Simulation summary

## Rh(CH2CHCH2)(CO)2* on Si-terminated RhSi(011) (MnP prototype, b < a < c) at a preadsorbed I coverage of 7.6 nm⁻², 1.58 nm² surface supercell
rev-vdW-DF2 results
remark: a rough estimate, and no saddle; the path's top lies elsewhere
barrier to passage of the molecule through the surface layer, measured from the gas phase: 1.38 eV

## H2 adsorbed on Mo(110) precovered with 1.7 PhMe per nm², 1.75 nm² surface supercell
r2SCAN+rVV10//rev-vdW-DF2 results
remark: the search may have missed a lower arrangement of the layer; a rough estimate, and no saddle
barrier to passage of the molecule through the surface layer, measured from the gas phase: 0.43 eV